L21 Ru2TiSi was studied in HSE06 with spin-orbit coupling, where its linear-in-k spin-splitting parameter of the conduction band edge from HSE06 equals 0.00 eV Å, its Rashba contribution to the spin texture at the conduction band edge (HSE06) equals 0.00 %, its valley splitting energy at the top of the valence band with the HSE06 hybrid functional equals 0.000 meV and its Eg^dir − Eg (HSE06+SOC) equals 0.54 eV.